Simulation summary

formula, space group, theory, result
VCr, "Pm3̄m, #221", DFT-LDA, electronic DOS in a window of about ±0.4 eV centered on the Fermi energy 0.949 states/eV per atom; highest Γ-point phonon frequency of the simulation cell 329.5 cm⁻¹; alloy formation energy referenced to the Im3̄m phases of vanadium and chromium -93.40 meV per atom
Hf₂NbRh₆Zn₃, "Immm, #71", r2SCAN meta-GGA, electronic DOS in a window of about ±0.4 eV centered on the Fermi energy 0.420 states/eV per atom